| Compound | Symmetry | Case | expt. | Theory | Remark | net magnetization [μB/atom] |
|---|---|---|---|---|---|---|
| cubic perovskite KNiF3 | Pm-3m, no. 221 | - | - | DFT-PBE | not the ground state | 0.4 |
| full-Heusler Co2FeAl | - | fixed Co2FeSi cell | unstrained Co2FeAl (L2_1, Fm-3m): saturation moment per atom = 1.23 μB | WC | - | 1.2 |